Simulation summary

Formula & System & Theory & Remark & Result \\
\hline
OH-terminated α-cristobalite SiO$_2$(101) bearing 4.9 single Si–OH groups per square nanometer & N atom (bonded to 2 C and Al) of intact adsorbed Al(NMe2)3, surface coverage 0.61 nm⁻² & PBEsol ΔSCF on r2SCAN+rVV10 geometries & its lab check passed, but had no case like this; at best metastable, as a reacted form is lower & N 1s core ionization energy (relative to the vacuum level of the surface with no adsorbate, calibrated using one experimental peak) 403.40 eV \\
(0001)-oriented β-Si$_3$N$_4$ with surface concentrations of 6.0 × 10¹⁴ NH$_2$/cm² and 6.0 × 10¹⁴ NH/cm² & surface N atom (bonded to 2 Si, and to Hf of the adsorbate; 1.5 Å below the adsorbate-free surface's top heavy atom) beside the adsorbed product of the step N-H* + N-HfCl3* → (N)2HfCl2* + HCl (earlier: HfCl4 binds at N-H and loses Cl as HCl), surface coverage 0.67 nm⁻² & PBEsol ΔSCF on r2SCAN+rVV10 geometries & its lab check passed, but had no case like this; the product may have lower forms & N 1s core ionization energy (relative to the vacuum level of the surface with no adsorbate, calibrated using one experimental peak) 400.04 eV; ΔE$_B$(N 1s) relative to the substrate line -0.51 eV \\